Calculated properties

anatase TiO2 (I41/amd), vacancy of Ti, charge -3, spin 1/2, about C2v symmetry, nucleus: O with 3 Ti at 1.94 to 1.99 Å, 2.66 Å from the atom with the most spin, mean of 4 alike
functional: DD-PBE0 on HSE06 geometries
remark: this charge is never the stable one
isotropic hyperfine interaction with the oxygen-17 nucleus: -10.2 MHz
¹⁷O anisotropic HFCC A_aniso (A∥ = A_iso + 2A_aniso): -8.31 MHz
¹⁷O quadrupolar coupling constant C_Q: -1.18 MHz
site spin magnetisation (Voronoi-cell integration): 0.049 electrons

hafnia (Pca2_1), N_i
functional: hybrid DFT (HSE06)
remark: a lower state may be missing; a charge may not be stable; the host's gap may be too narrow; this method missed its lab check
(3+/2+) defect level above the top of the valence band: 1.43 eV
(3+/2+) defect level below the bottom of the conduction band: 4.64 eV
(2+/+) defect level above the top of the valence band: 1.45 eV
(2+/+) defect level below the bottom of the conduction band: 4.62 eV

polar orthorhombic (Pca2_1) ZrO2, Ca on 3.12% of cation sites, compensating O vacancies on 1.56% of O sites, uncompensated O vacancies on 1.56% of O sites, zero stress, single Zr31CaO62 SQS, single domain, axis 1 ∥ long axis, axis 3 ∥ P (fluorite reference)
functional: r2SCAN+rVV10
remark: not checked against measurements
piezoelectric tensor component e33: -1.63 C/m2
piezoelectric tensor component e31: -1.12 C/m2
piezoelectric tensor component e32: -1.74 C/m2
piezoelectric tensor component e15: -0.14 C/m2
piezoelectric tensor component e24: 0.73 C/m2

RuAl(110) with 4.0 Br per nm² on its terrace, etch step *AlBr + *Br → AlBr2(g) (the Al is an adatom, and takes Br from the terrace), 1.00 nm² supercell
functional: r2SCAN+rVV10
remark: other bonds change too; r2SCAN+rVV10's magnetism here may be an artefact; the saddle may be that of another motion
Al-Br separation at the saddle point (bond formed in the reaction): 2.27 Å
Ru-Br distance at the transition state, a bond that the reaction breaks, shorter of two: 5.29 Å
r‡(Ru-Br), longer of two cleaved bonds: 5.34 Å
lower bound for the TS imaginary mode (magnitude): 42 cm^-1

polar orthorhombic (Pca21) HfO2 with Y on 6.25% of the cation sites and compensating vacancies on 1.56% of the O sites, (001) film at -2% biaxial strain, one quasi-random Hf30Y2O63 cell, single domain, axis 1 the long one and 3 along the polarization as counted from fluorite
functional: DFT-PBEsol
remark: not checked against measurements
piezoelectric tensor component e33: -0.75 C/m2
piezoelectric tensor component e31: -0.65 C/m2
piezoelectric tensor component e32: -1.39 C/m2
piezoelectric tensor component e15: 0.02 C/m2
piezoelectric tensor component e24: 0.79 C/m2

[Cr(CH3N5)(OH)(H2O)4]²⁺(aq), octahedral, quartet, ligand bound by 1 ring N, protonated at ring N; ligand, in any protonation state: 5-aminotetrazolate
functional: ωB97M-V/SMD//B3LYP-D4 with no outer waters
Wiberg bond order of the Cr–N(ring) bond: 0.41
Cr–OH Wiberg bond index: 0.67
minimum chromium–water Wiberg bond index: 0.27
Cr–H₂O Wiberg bond order (highest value): 0.33

the reaction WCl5* + AlH3Cl* → WHCl5* + AlH2Cl* on W(110)
functional: harmonic transition-state theory on optB88-vdW//rev-vdW-DF2
remark: the same calculation in rev-vdW-DF2 missed its lab check on barriers; the barrier may be far too high, as the path may not begin at the reactant's lowest pose; only an estimate, as no saddle converged
common logarithm of the rate constant of the forward reaction in s⁻¹ per site, at 200 °C and unit coverages: -5.9
common logarithm of the rate constant of the forward reaction in s⁻¹ per site, at 300 °C and unit coverages: -2.7
common logarithm of the rate constant of the forward reaction in s⁻¹ per site, at 400 °C and unit coverages: -0.5

the aqueous cleavage of the Si-Si bond of SiH-Si at a corner of a ten-atom cage cut from silicon and capped with H, as on a (111) face (a cluster model of silicon) by F⁻, 3 further explicit waters, etchant at 1 mol/L, associative path
functional: ωB97M-V/SMD//B3LYP-D4
remark: this method missed its lab check; no saddle was found, so a constrained structure stands in for it
electronic energy of TS2 (Si–Si bond cleavage) relative to separated reactants: 39.5 kJ/mol
electronic energy of TS3 (Si–O bond formation) relative to separated reactants: 43.3 kJ/mol

rhodium metal (Fm-3m), unsupported Ø 1.21 nm nanowire with [100] axial orientation, made, 32 atoms per unit cell, T = 300 K, transport along the wire axis
functional: PBEsol on rescaled r2SCAN geometries
remark: not checked against measurements; functionals differ widely on its moments
ballistic conductance G_b with E_F shifted by -0.2 eV: 19.6 G₀
ballistic conductance G_b with E_F shifted by -0.1 eV: 15.8 G₀
ballistic conductance G_b with E_F shifted by +0.1 eV: 19.0 G₀
ballistic conductance G_b with E_F shifted by +0.2 eV: 19.5 G₀

bare TiN(100) versus amorphous Al2O3 with 7.2 OH per nm², initial uptake of tetrakis(dimethylamido)molybdenum after the inhibitor aniline (100 Pa; a layer with a one-molecule gap in each cell wherever it stays), precursor supplied at 10 Pa
functional: transition-state theory on optB88-vdW//r2SCAN+rVV10 (no better than guessing on published processes)
remark: r2SCAN+rVV10 missed its lab check on sticking probabilities; first steps on ideal surfaces, not a film's selectivity; one patch of a glass that a learned potential made; the slab has a lower form; this approach missed its lab check on selectivity; uptake on TiN(100) is rough
decimal log of the ratio of uptake rates on TiN(100) and on Al2O3 at 150 °C: -19.9

amorphous In-Ga-Zn oxide (In:Ga:Zn = 4:2:3), In atom (bonded to 5 O; 3.75 Å from the defect) at an O vacancy (charge 0; the missing O was bonded to 2 In and 2 Ga; nearest metals Ga at 1.5 Å, Ga at 1.9 Å, In at 2.4 Å, In at 2.5 Å and Zn at 3.5 Å)
functional: DFT (r2SCAN)
remark: such values missed their lab check, which had only other elements; a learned potential made the glass; it may ionize in a larger cell
¹¹⁵In nuclear quadrupole coupling constant (C_Q): -163 MHz
η (EFG): 0.59

YAl3N4 (Cm), Si_N, ordered compound, not a random alloy, Wyckoff site 2a, 4 × Al at d_avg = 2.02 Å
functional: hybrid DFT (HSE06)
remark: a lower state may be missing; an unsure finite-size correction; the host's gap may be too narrow; not checked against measurements
(5+/4+) defect level above the top of the valence band: 1.41 eV
(5+/4+) defect level below the bottom of the conduction band: 2.33 eV

N_O defect in a-In-Ga-Zn-O with a cation ratio of In:Ga:Zn = 5:1:6, threefold O site in the pristine host with Ga at 1.82 Å and In at 2.15 and 2.16 Å, E_F = E_C, ½N2 and ½O2 as references
functional: DFT (r2SCAN)
remark: a learned potential made the glass; not checked against measurements, and a related check on crystals missed; one site in one model; may include the glass's own relaxation
E_form, charge state +1: 4.55 eV
E_form, charge state -1: 4.41 eV

Ni(Me-amd)2 adsorbed on Ni/Si-terminated NiSi(111), Me-amd: N,N'-dimethylacetamidinate
functional: detailed balance with unit sticking on r2SCAN+rVV10//rev-vdW-DF2
remark: the same calculation in rev-vdW-DF2 missed its lab check on binding energies
log10(k_des/s⁻¹) at 200 °C: -33.3
log10(k_des/s⁻¹) at 300 °C: -23.6
log10(k_des/s⁻¹) at 400 °C: -16.9

wurtzite AlN with P on 4.17% of the anion sites, stress-free, Al48P2N46 cell
functional: hybrid DFT (HSE06)
remark: not checked against measurements
a-axis lattice constant: 3.136 Å
cell length c: 5.015 Å

Mo(110), with half a layer of O in threefold hollows (2×1), C atom (in C2H8NSi; bonded to 3 H and N; one of 2 alike) of reacted SiH3(NMe2) (split into C2H8NSi (on Mo and O) and H (on Mo)), coverage 0.89 per nm²
functional: PBEsol ΔSCF on r2SCAN+rVV10 geometries
remark: its lab check passed, but had no case like this; other products may be lower
binding energy of the C 1s photoemission line (zero at the Fermi level, calibrated using one measured line): 285.70 eV

surface step WCl* + H* → W* + HCl* over Si-terminated WSi2(112) (tetragonal phase)
functional: harmonic transition-state theory on RPBE//rev-vdW-DF2
remark: only an estimate, as no saddle converged
common logarithm of the rate constant of the forward reaction in s⁻¹ per site, at 200 °C and unit coverages: -16.0
common logarithm of the rate constant of the forward reaction in s⁻¹ per site, at 300 °C and unit coverages: -10.7
common logarithm of the rate constant of the forward reaction in s⁻¹ per site, at 400 °C and unit coverages: -7.1
log₁₀(k_−1/s⁻¹), reverse step, per site with θ = 1 for each reacting adsorbate, T = 300 °C: 12.8

zinc blende Al0.75Sc0.25N with B on 12.5% of the cation sites, stress-free, one quasi-random Al30Sc12B6N48 cell
functional: r2SCAN+rVV10
volume per cation: 21.69 Å³

N2O on clean Pt(111), coverage 0.94 per nm², reacted: split into N2 (on Pt) and O (on Pt), 1 N-O bond opened
functional: vdW-DF2
remark: the same calculation in r2SCAN+rVV10 missed its lab check; other products may be lower
energy of reactive adsorption from the gas phase, negative for exothermic adsorption: -1.66 eV

Ru2Al3 (I4/mmm), Co_Al, 2a sublattice of Al
functional: DFT-PBEsol
remark: it's magnetic in only some functionals
local magnetic moment of the Co defect atom, positive when parallel to the cell's total moment: 1.44 Bohr magnetons

reactant complex of the gas-phase reaction CoCp(CO) + Si(OH)2(OSiH3)2 → CoH(OSi(OH)(OSiH3)2)Cp(CO), triplet; second reactant: a molecular model of a geminal silanol; surface modeled: silica
functional: PBE0-D3(BJ)//ωB97X-D3(BJ)
remark: not checked against measurements
enthalpy minus the summed enthalpies of the isolated reactants, all at 298 K: -40.1 kJ/mol

the gas-phase dissociation SnMe3(NH2)⁻ → SnMe3 + NH2⁻
functional: ωB97M-V//ωB97X-D3(BJ)
remark: not checked against measurements; the ion is at best metastable
ΔE of dissociation at 0 K: 2.03 eV

alpha-quartz GeO2 (P3121), vacancy of O next to interstitial H, in its lowest form at each charge
functional: hybrid DFT (HSE06)
remark: not checked against measurements
lowest principal value of the elastic dipole tensor for q = -1, E_F = E_VBM (positive = expansive): -8.8 eV
intermediate principal component of the defect elastic dipole in charge state -1, Fermi energy at the valence-band maximum, positive for a defect that expands the host: -1.0 eV
highest principal component of the elastic dipole tensor, P_max (charge state -1, Fermi level at the valence band maximum, positive for expansion of the host): -0.7 eV

amorphous indium gallium zinc oxide (In:Ga:Zn = 1:2:1 in atomic ratio) with interstitial oxygen, charge state -1, bond lengths O–Ga 1.83 and 1.92 Å, O–Zn 2.08 Å
functional: DFT (r2SCAN)
remark: a learned potential made the glass
Bader effective charge of that O: -1.29 e